At the r2SCAN+D3(BJ) level, Pt3PdSe8 (space group R-3m, rhombohedral) (in the Pt3PdS8 lattice) shows a mean distance to the nearest neighbour of 2.469 Å and a mean distance from the Se site to its 3 nearest neighbours of 2.471 Å. At the PET-OMat-S (machine-learned potential) level, RuPt3 (space group Pm-3m) shows a shear modulus (Hill average) of 79.32 GPa, a Young's modulus (Hill average) of 213.7 GPa, an elastic constant C11 of 309.4 GPa, an elastic constant C12 of 193.8 GPa, an elastic constant C44 of 98.06 GPa and a Poisson's ratio (Hill average) of 0.347.